SevenNet-l3i5+D3(BJ) (machine-learned potential) run on Bi2InSbS2Te4 (No. 6) finished: volume = 29.0 Å³ per atom